DFT results

Ti2WP2 [P4/mbm], on the lattice of Ti2WB2 by PBEsol → mean nearest-neighbor separation 2.286 Å, mean distance between the P site and its first-shell neighbors 2.217 Å
Hg3Cu7 [C2/m], +3% uniaxial strain along [001], other dimensions held by r²SCAN → mean nearest-neighbor separation 2.624 Å, shortest bond length from Hg to its first coordination sphere 2.649 Å, maximum first-shell bond length around mercury 2.972 Å
Ag6AsPO8 [R3], -4.5% biaxial strain in the (10-10) plane, other dimensions held by r²SCAN → mean nearest-neighbor separation 1.841 Å, shortest bond length from Ag to its first coordination sphere 2.167 Å, maximum first-shell bond length around silver 2.464 Å
In4PSb3 [R3m], -2.25% uniaxial strain along [0001], other dimensions held by r²SCAN → mean nearest-neighbor separation 2.711 Å, shortest bond length from P to its first coordination sphere 2.539 Å, maximum first-shell bond length around phosphorus 2.691 Å